Crystal & Case & Method & Remark & Core-level C 1s binding-energy shift (relative to C bonded to 2 H, O and C in gaseous APTES) [eV] \\
\hline
amorphous SiO2 surface with OH at an areal density of 4.1 nm⁻² & C atom (in a molecule with no bond to the surface; bonded to 2 H, O and C; C-O 1.44 Å, C-C 1.51 Å) of intact adsorbed (3-aminopropyl)triethoxysilane, coverage = 0.69/nm2 & PBEsol ΔSCF on r2SCAN+rVV10 geometries & not checked against measurements; one small patch, and a learned potential made the glass; the surface is metastable, as it has a lower form & 0.05 \\